{"formula": "a-TiO2 with a surface OH coverage of 4.1 per nm²", "case": "reaction O-H* + HfI4 → O-HfI3* + HI, lateral cell area 1.46 nm², under 10 Pa of gas", "xc": "transition-state theory on ωB97M-V//r²SCAN+rVV10", "remark": "not checked against measurements; one patch of a glass that a learned potential made", "−kB d ln k_des/d(1/T) of the gaseous product at 250 °C [eV]": 0.46, "log10 of the desorption rate constant of the gaseous product in s⁻¹ at 250 °C": 10.8}
{"formula": "amorphous Si3N4 with 4.3 NH2 and 4.3 NH per nm²", "case": "reaction NH2* + benzotriazole → C6H4N3* + NH3, 1.16 nm² cell, gas at 10 Pa", "xc": "transition-state theory on ωB97M-V//r²SCAN+rVV10", "remark": "not checked against measurements; its edge-sharing tetrahedra may be unusually reactive; one patch of a glass that a learned potential made; the slab has a lower form", "−kB d ln k_des/d(1/T) of the gaseous product at 250 °C [eV]": 0.41, "log10 of the desorption rate constant of the gaseous product in s⁻¹ at 250 °C": 10.9}
{"formula": "methylated amorphous SiO2 as a model for SiOCH, with 2.8 Si–CH3 nm⁻² and 1.4 OH nm⁻²", "case": "reaction [C4H11O3Si]* + Ru(tmm)(CO)3 → [C4H11O3Si]Ru(tmm)(CO)2* + CO (Ru(tmm)(CO)3 = tricarbonyl(trimethylenemethane)ruthenium) at a full inhibitor layer of butyltrihydroxysilane (bound by Si(nBu)(OH)3 → SiC4H11O3* + H*; 2.8 per nm²), lateral cell area 1.45 nm², under 10 Pa of gas", "xc": "transition-state theory on HSE06-D3(BJ)//r²SCAN+rVV10", "remark": "not checked against measurements; one patch of a glass that a learned potential made; the slab may have a lower form; with estimated vibrations", "−kB d ln k_des/d(1/T) of the gaseous product at 250 °C [eV]": 0.13, "log10 of the desorption rate constant of the gaseous product in s⁻¹ at 250 °C": 12.8}
{"formula": "hydroxylated monoclinic ZrO2(-111), with 4.5 bridging OH per nm²", "case": "reaction O-H* + HfCp(OMe)3 → O-Hf(OMe)3* + CpH (HfCp(OMe)3 = (cyclopentadienyl)trimethoxohafnium), 1.33 nm² cell, gas at 10 Pa", "xc": "transition-state theory on ωB97M-V//r²SCAN+rVV10", "remark": "not checked against measurements", "−kB d ln k_des/d(1/T) of the gaseous product at 250 °C [eV]": 0.62, "log10 of the desorption rate constant of the gaseous product in s⁻¹ at 250 °C": 9.9}